- AgFeSc2 (space group P4/mmm, no. 123): SevenNet-0 (machine-learned potential) (remark: without LO-TO splitting) top optical phonon 250 cm⁻¹